DFT results

Task: estimate the LDA result for Ir2CoMn3Ge6 (#65) (remark: doubtful: it includes the strain energy of another functional's geometry).
Answer: enthalpy of mixing ΔH_mix from the P6/mmm end members MnCoGe2 and MnIrGe2 -15.18 meV/atom